DFT results

According to r²SCAN with a full core hole, an O atom (neighbours Zn at 1.86 Å (which has 3 O), Zn at 1.93 Å (4 O), In at 2.05 Å (5 O)) in amorphous InGaZnO4 of low density (4.75 g/cm³) (defect-free, quenched sample 1, 1 eV broadening, energy scale calibrated to ZnO's measured peak) (remark: not checked against measurements; a learned potential made the glass) has an O K-edge absorption cross section at the 1st of 3 peaks of 1.16 Mb, a maximum cross-section σ_max of O K-edge absorption peak 2 of 3 of 0.74 Mb and a peak absorption cross section σ_peak at the oxygen K edge (3rd peak out of 3) of 0.46 Mb.